Calculated properties

compound; symmetry; system; theory; remark; result
ZrO₂; Pca2₁; polar orthorhombic cell, lattice parameters b < c < a, [010] uniaxial tension, remaining stresses fully relaxed; r2SCAN; -; "true tensile stress at 1% strain 3.18 GPa; true tensile stress at 2.5% strain 8.09 GPa; true tensile stress at 5% strain 16.4 GPa; true tensile stress at 7.5% strain 24.4 GPa; true tensile stress at 10% strain 31.5 GPa; true tensile stress at 12.5% strain 36.2 GPa"
NbSi₂; P6₂22; C40-type, [0001] tensile loading, transverse and shear stresses relaxed; PBEsol; -; "true tensile stress at 1% strain 4.05 GPa; true tensile stress at 2.5% strain 9.62 GPa; true tensile stress at 5% strain 17.4 GPa; true tensile stress at 7.5% strain 23.3 GPa; true tensile stress at 10% strain 28.2 GPa; true tensile stress at 12.5% strain 32.2 GPa"
RuSi; Pm3̄m; uniaxial strain ⊥ (100), zero transverse strain; RPBE; -; "true tensile stress at 1.2% strain 5.50 GPa; true tensile stress at 3% strain 12.9 GPa; true tensile stress at 6% strain 23.1 GPa; true tensile stress at 9% strain 30.2 GPa"
Si₃N₄; P31c; α-Si₃N₄ prototype, [0001] tension, other five stress components relaxed; PBEsol; -; "true tensile stress at 1% strain 3.78 GPa; true tensile stress at 2.5% strain 9.25 GPa; true tensile stress at 5% strain 17.8 GPa; true tensile stress at 7.5% strain 25.6 GPa; true tensile stress at 10% strain 32.7 GPa; true tensile stress at 12.5% strain 39.0 GPa"
Ge; Fd3̄m; ordered alloy with Si substituting for 1 of 32 Ge atoms, I4̄3m Ge₃₁Si cell, zero net charge, [111] tensile loading, transverse and shear stresses relaxed; r2SCAN; -; "true tensile stress at 15% strain 14.4 GPa; true tensile stress at 17.5% strain 14.7 GPa; true tensile stress at 20% strain 14.3 GPa"
ZnO; P6₃mc; wurtzite phase, under uniaxial tensile stress in the [101̄1] direction; RPBE; -; "true tensile stress at 1% strain 1.02 GPa; true tensile stress at 2.5% strain 2.68 GPa; true tensile stress at 5% strain 5.50 GPa; true tensile stress at 7.5% strain 8.40 GPa; true tensile stress at 10% strain 11.2 GPa; true tensile stress at 12.5% strain 13.9 GPa"
Ag; Fm3̄m; stretched along [211], otherwise unconstrained; r2SCAN; -; "true tensile stress at 1% strain 0.75 GPa; true tensile stress at 2.5% strain 1.87 GPa; true tensile stress at 5% strain 3.59 GPa; true tensile stress at 7.5% strain 4.91 GPa"
BeO; P6₃mc; wurtzite phase, under uniaxial tensile stress in the [21̄1̄0] direction; RPBE; -; "true tensile stress at 1% strain 3.64 GPa; true tensile stress at 2.5% strain 8.64 GPa; true tensile stress at 5% strain 16.0 GPa; true tensile stress at 7.5% strain 22.2 GPa; true tensile stress at 10% strain 27.3 GPa; true tensile stress at 12.5% strain 31.5 GPa"
GaN; F4̄3m; stretched along [110], otherwise unconstrained; r2SCAN; -; "true tensile stress at 30% strain 34.8 GPa; true tensile stress at 32.5% strain 32.0 GPa"
SiC; P6₃mc; wurtzite phase, under uniaxial tensile stress in the [101̄0] direction; RPBE; -; "true tensile stress at 1% strain 4.56 GPa; true tensile stress at 2.5% strain 11.1 GPa; true tensile stress at 5% strain 21.3 GPa; true tensile stress at 7.5% strain 30.3 GPa; true tensile stress at 10% strain 37.9 GPa; true tensile stress at 12.5% strain 43.9 GPa"
W; Im-3m; ordered alloy with Sc on 1 of 16 W sites, neutral W15Sc cell of symmetry Pm-3m, in tension along [100], other stresses relaxed; PBEsol; -; "true tensile stress at 15% strain 29.5 GPa; true tensile stress at 17.5% strain 28.8 GPa"
Rh; Fm-3m; in uniaxial strain normal to (110), lateral lattice held; RPBE; -; "true tensile stress at 1.2% strain 5.08 GPa; true tensile stress at 3% strain 11.5 GPa; true tensile stress at 6% strain 19.5 GPa; true tensile stress at 9% strain 24.6 GPa"
SrF2; Fm-3m; fluorite-type structure, in tension along [111], other stresses relaxed; PBEsol; -; "true tensile stress at 1% strain 0.81 GPa; true tensile stress at 2.5% strain 1.96 GPa; true tensile stress at 5% strain 3.64 GPa; true tensile stress at 7.5% strain 4.93 GPa; true tensile stress at 10% strain 5.82 GPa; true tensile stress at 12.5% strain 6.28 GPa"
WC; P6̄m2; WC structure, under uniaxial tensile stress along [0001]; PBEsol; past the first instability in r2SCAN; "true tensile stress at 15% strain 91.4 GPa; true tensile stress at 17.5% strain 99.0 GPa; true tensile stress at 20% strain 104.1 GPa; true tensile stress at 22.5% strain 107.0 GPa; true tensile stress at 25% strain 108.6 GPa; true tensile stress at 27.5% strain 109.5 GPa"
ZrC; Fm3̄m; stretched along [111], otherwise unconstrained; r2SCAN; past the first instability in r2SCAN; "true tensile stress at 32.5% strain 79.5 GPa; true tensile stress at 35% strain 80.2 GPa; true tensile stress at 37.5% strain 79.8 GPa; true tensile stress at 40% strain 78.0 GPa"
Co; P6₃/mmc; uniaxial strain ⊥ (0001), zero transverse strain; PBEsol; past the first instability in PBEsol; true tensile stress at 30% strain 40.5 GPa
NiSi₂; Fm3̄m; fluorite lattice, pulled along [100], free to deform laterally and in shear; RPBE; past the first instability in r2SCAN; "true tensile stress at 55% strain 26.0 GPa; true tensile stress at 57.5% strain 26.3 GPa; true tensile stress at 60% strain 26.5 GPa; true tensile stress at 62.5% strain 26.6 GPa; true tensile stress at 65% strain 26.5 GPa; true tensile stress at 67.5% strain 26.3 GPa"
Cu; Fm-3m; ordered alloy with P on 1 of 16 Cu sites, neutral Cu15P cell of symmetry Im-3m, in tension along [110], other stresses relaxed; RPBE; -; "true tensile stress at 1% strain 1.02 GPa; true tensile stress at 2.5% strain 2.21 GPa; true tensile stress at 5% strain 3.32 GPa; true tensile stress at 6.2% strain 3.58 GPa; true tensile stress at 7.5% strain 3.65 GPa; true tensile stress at 8.8% strain 3.51 GPa"
TaAl₃; I4/mmm; D022 structure, uniaxial tension along [001] at a constant hydrostatic pressure of 4 GPa, all other stress components relaxed, stress and strain measured from the hydrostatic state; r2SCAN; -; true tensile stress at 15% strain 32.1 GPa
NbAl3; I4/mmm; D022 structure, in tension along [111], other stresses relaxed; r2SCAN; past the first instability in r2SCAN; true tensile stress at 30% strain 22.6 GPa
CdS; F4̄3m; stretched along [100], otherwise unconstrained; PBEsol; -; "true tensile stress at 15% strain 6.34 GPa; true tensile stress at 17.5% strain 7.78 GPa; true tensile stress at 20% strain 9.31 GPa; true tensile stress at 22.5% strain 10.9 GPa"
SiO2; P41212; α-cristobalite structure, in tension along [110], other stresses relaxed; r2SCAN; "the structure may change to another form before the highest stress; past the first instability in r2SCAN"; "true tensile stress at 15% strain 10.0 GPa; true tensile stress at 15.3% strain 10.4 GPa; true tensile stress at 15.6% strain 10.8 GPa; true tensile stress at 16.2% strain 11.5 GPa; true tensile stress at 17.5% strain 13.1 GPa; true tensile stress at 20% strain 16.6 GPa"
PtAl₂; Fm3̄m; fluorite structure, [100] tension at a constant hydrostatic pressure of 4 GPa, other stress components relaxed, stress and strain relative to the hydrostatic state; PBEsol; -; "true tensile stress at 1% strain 0.98 GPa; true tensile stress at 2.5% strain 2.28 GPa; true tensile stress at 5% strain 4.35 GPa; true tensile stress at 7.5% strain 6.21 GPa"
InP; F4̄3m; ordered alloy with B substituting for 1 of 8 In atoms, F4̄3m In₇BP₈ cell, zero net charge, [111] tensile loading, transverse and shear stresses relaxed; RPBE; the structure may change to another form before the highest stress; "true tensile stress at 19.7% strain 7.80 GPa; true tensile stress at 22.2% strain 7.66 GPa; true tensile stress at 24.7% strain 6.94 GPa"